With SevenNet-0 (machine-learned potential), we obtain for Co3Ni5Ge5Si3 (Pm) a volume of 13 Å³/atom.
Calculations on RuNi3 (No. 59) with GGA-PBEsol yield a DOS within ~0.2 eV of E_F of 1.792 states/eV per atom.